Calculated properties

B3PAsSb (Cm), (010) surface, 6.8 Å film | LDA (remark: doubtful: it includes the strain energy of another functional's geometry) | surface formation energy: 1.68 J/m²